Simulation summary

With PBEsol, we obtain for the (11-20) surface of Al2 Ni1 (space group P-3m1, No. 164) (4.2 Å thick layer) an E_surf of 1.64 J/m².
With PBEsol, we obtain for a neutral V_Sn center in ordered Sn0.25Si0.25Ge0.5 (space group R3m, No. 160) (28-atom supercell) a mean outward NN displacement Δr around the defect of -0.541 Å and a maximum host-atom displacement of 0.691 Å.
Calculations on the (100) surface of C49-TiSi2 (3.5 Å thick layer) with PBE yield a calculated band gap Eg of 0.00 eV. Experimentally, bulk TiSi2 (C49, Cmcm) has a band gap of 0 eV (metallic, no gap).
Calculations on Cr1 N4 Ti3 (space group Pm-3m, No. 221) with PBEsol yield a formation enthalpy of -1.62 eV per atom.